Computed values

Compound; Symmetry; Case; Functional; Enthalpy of formation [eV per atom]
Sr4Ti3GeO12; P4/mmm; -; r2SCAN meta-GGA; -3.21
Ba2LaBO5; I4/mcm, #140; -; HSE06 hybrid DFT; -2.81
KPb5GaO12; C2/m, #12; -; r²SCAN+rVV10; -1.22
Ra2Ba2AcIn2SnO10; P4/mmm, #123; spin-unpolarized; r2SCAN meta-GGA; -2.52